DFT (PBEsol) run on pristine Si(100) in the p(2×2) asymmetric-dimer structure, band of the antisymmetric C-H stretch of CH2 bonded to C and N (the lower in wavenumber of 2 such; one mode per cell) at the reacting site after the step Hf(NEtMe)4 → Hf(NEtMe)3* + NEtMe*, 1.2 nm² supercell (remark: the product may have lower forms) finished: average length of the bonds undergoing the stretching vibration = 1.118 Å